Computed values

| crystal | theory | work function [eV] |
|---|---|---|
| bare Ni(100) | r2SCAN+rVV10 | 5.03 |